Pd7Cu2 (C2/m); EAM (force field) (remark: without LO-TO splitting); maximum zone-center phonon frequency (no LO-TO splitting): 205 cm-1
NiSn (C2/m); DFT-PBEsol; ΔH_f: -0.3 eV per atom [lab value: NiSn (phase not stated): formation enthalpy -62.7 kJ/mol (298 K)]
C6H6IN (P21/m); HSE06+D3(BJ); computed band gap E_g: 4.6 eV
W2CoNi2Si4 (P3m1); DFT-PBEsol; density of states within about 0.2 eV of the Fermi energy: 0.323 states/eV per atom; Hill shear modulus: 75.87 GPa; E_VRH: 202.1 GPa; elastic tensor component C11: 274.9 GPa; elastic tensor component C12: 164.9 GPa; elastic tensor component C13: 149.8 GPa
Ti6W5Al (Immm), +1.5% uniaxial strain along [100]; DFT (r2SCAN); length of lattice vector a: 4.615 Å; b-axis lattice constant: 6.285 Å; lattice constant c: 13.32 Å; mass per unit volume: 10.60 g/cm3; mean NN distance: 2.670 Å; minimum first-shell distance around Al: 2.805 Å
Ti3ZrC4 (Cmmm); DFT-PBEsol; cell volume per atom: 11 Å³/atom
SrAl2P2 (P63/mmc); TM; ΔH_f: -0.7 eV per atom
ScTiCo2 (P4/mmm); OFR2; cell volume per atom: 14 Å³/atom
Hf2Ta3Sb4 (Cm); PET-MAD-S 1.6 (machine-learned potential); ΔH_f: -0.3 eV per atom
C4H16Cl6N2Pt (Immm); GW (G₀W₀@r2SCAN); computed band gap E_g: 5.1 eV
VS (vanadium monosulfide) (I41md); DFT (r2SCAN); mass per unit volume: 5.238 g/cm3; mean NN distance: 2.373 Å; length of lattice vector a: 3.113 Å; lattice constant c: 10.86 Å; average distance from the V site to its 6 nearest neighbors: 2.383 Å [lab value: VS (phase not stated): density 4.89 g/cm³ (specific gravity)]
MgCu2-type ZrFe2, constrained to the NpFe2 lattice; r2SCAN+SOC; magnetization M: 1.1 μB/atom [lab value: unstrained ZrFe2 (C15, Fd-3m): saturation moment per atom 1.07 μB (4.2 K)]